## non-crystalline InGaZnO4 formed by cooling at 3 kelvin per picosecond, O atom (bonded to 3 In and 1 Zn; 3.45 Å from the defect) at interstitial H (charge +1; as a hydroxyl; nearest metals Zn at 2.4 Å, Zn at 2.5 Å, In at 2.6 Å, Ga at 2.9 Å and In at 3.0 Å)
DFT-r2SCAN results
remark: such values missed their lab check; a learned potential made the glass; includes a lasting rearrangement of the glass
¹⁷O quadrupolar coupling constant C_Q: 3.23 MHz
η_Q: 0.41